Calculated properties

[HSE06] SnZnSeTe, sheet (remark: doubtful): IP = 6.35 eV
[LDA] intermetallic TiAu₃Zn₂ in P4/mmm, No. 123, Mg at the Zn position, 1/8 substitution: DOS near E_F (about ±0.4 eV) = 0.576 states/eV per atom, spin polarization near the Fermi level = 3.17 %, largest atomic spin magnetic moment = 0.585 Bohr magnetons
[r2SCAN] AgSnBi in R-3m, neutral Ag-on-Sn antisite, 24-atom cell: DOS near E_F (about ±0.4 eV) = 0.226 states/eV per atom
[r2SCAN] Ga₃NPSb in C2, No. 5, Te at the Sb position, 1/5 substitution: substitution energy = -0.34 eV
[r2SCAN] Ca2PtAu in Fm-3m, neutral Pt vacancy, 32-atom cell: average outward relaxation of the first-neighbor shell around the defect = 0.052 angstrom, maximum host-atom displacement Δr_max = 0.052 angstrom
[r2SCAN+D4] CdInPSe in R3m, No. 160, (112̄0) face, 6.3 Å thin film: IP = 5.65 eV
[r2SCAN+D3(BJ)-ATM] In3Ga3NP4As in P1: enthalpy of formation = -0.37 eV per atom
[BEEF-vdW] intermetallic TaZn₃ in P4/mmm, No. 123, W at the Ta position, 1/8 substitution: DOS near E_F (about ±0.4 eV) = 0.296 states/eV per atom
[r2SCAN] copper nickel iridium sulfide (CuNiIrS₄) in Imma, No. 74, Nb at the Ir position, 1/4 substitution: lattice parameter a = 6.903 angstrom, cell length b = 6.854 angstrom, c lattice constant = 9.744 angstrom, average bond length at the dopant site (6 nearest neighbors) = 2.468 angstrom, relative change in mean atomic volume = 0.833 %
[r2SCAN+rVV10] intermetallic IrRhCoAl₃ in P4mm, No. 99, (110) face, 6.2 Å thin film (remark: doubtful): magnetic moment per atom = 0.14 Bohr magnetons per atom
[r2SCAN] Bi₂Ga₃InSb₂ in C2, No. 5: V/N = 31.9 Å^3/atom
[r2SCAN] HfS₃Se₃Zr₂, neutral vacancy on the Zr sublattice (site 2 of 2) in a sheet, 27 atoms per supercell (remark: doubtful): conduction band minimum below the vacuum level = 4.89 eV
[r2SCAN+D3(BJ)] Ga₈S₂Se₅Te in P3m1, No. 156: lattice parameter a = 3.754 angstrom, c lattice constant = 32.13 angstrom
[r2SCAN] I₃NbO in C2, No. 5, Mo at the Nb position, 1/6 substitution: net spin magnetization integrated over the cell = 1 Bohr magnetons
[r2SCAN] intermetallic Fe₃Co₂ in P4/mmm, No. 123, (110) face, 5.9 Å thin film: work function Φ = 4.89 eV
[PET-OMat-S (machine-learned potential)] intermetallic CoPdNi₂ in R3m, No. 160, (112̄0) face, 5.1 Å thin film: surface energy = 1.99 J/m2
[r2SCAN] delafossite CuGaO₂ in R3̄m, No. 166: photon energy at which the absorption coefficient reaches 10 μm⁻¹ = 2.912 eV, 589 nm reflectivity = 18.57 %, real refractive index (589 nm) = 2.515, extinction coefficient k at 589 nm = 0.001, real refractive index (193 nm) = 1.937, extinction coefficient k at 193 nm = 0.739
[HISS+SOC] Pb4SnS3Se2 in Imm2, (010) surface, 11.9 Å film: computed energy band gap = 1.30 eV
[r2SCAN] V2Co2Au in P4/mbm: DOS near E_F (about ±0.4 eV) = 0.921 states/eV per atom
[r2SCAN+SOC] vanadium platinum boride (VPtB) in Cmcm, No. 63, (100) face, 9.3 Å thin film: DOS near E_F (about ±0.2 eV) = 0.647 states/eV per atom
[HSE06] intermetallic Nb₃W₂Mo₂ in Fmmm, No. 69: DOS near E_F (about ±0.4 eV) = 0.517 states/eV per atom
[HSE06] face-centered cubic Au, substitutional Sc impurity, 1/27 substitution: DOS near E_F (about ±0.4 eV) = 0.287 states/eV per atom
[MS1] C-type Lu₂O₇Si₂, H at the O position (site 3 of 3), 1/28 substitution: net spin magnetization integrated over the cell = 1 Bohr magnetons, largest atomic spin magnetic moment = 0.140 Bohr magnetons
[HSE06] Ru2PtNiAl4 in R-3m, (11-20) surface, 8.4 Å film (remark: doubtful: it includes the strain energy of another functional's geometry): surface energy = 2.05 J/m2